First-principles data

compound	symmetry	case	method	remark	result
LiRu2Rh2	R-3m	-	DFT-r2SCAN	-	formation energy from the elements -0.04 eV atom⁻¹
CrSBr	P4_2/mmc	transition: Curie	r2SCAN fit to orders, mean field	-	mean-field estimate of the Curie point from Jij fitted to spin-configuration energies 262 K
Sb(SO4)F	P2_1/m	-	r2SCAN+rVV10	-	ρ 3.65 g/cm³; signed distance to the hull of all other phases (positive above) 35 meV per atom; energy of cohesion 4.20 eV atom⁻¹
LiSnBr3	R3c	-	DFT-r2SCAN	-	optical dielectric constant calculated with r2SCAN 4.36
LuAgZnS3	R3m	-	DFT-r2SCAN	without LO-TO splitting	highest-frequency Γ mode without LO–TO splitting 377 cm⁻¹
BaSrNi2O6	P-6m2	-	r2SCAN+U+rVV10	-	net magnetization 0.00 Bohr magnetons per atom
Sn3O4	Pnma	-	DFT-r2SCAN	-	ρ 4.85 g/cm³; energy of cohesion 4.59 eV atom⁻¹
Sr2Ti3O8	Cmm2	-	DFT-r2SCAN	-	formation energy from the elements -3.39 eV atom⁻¹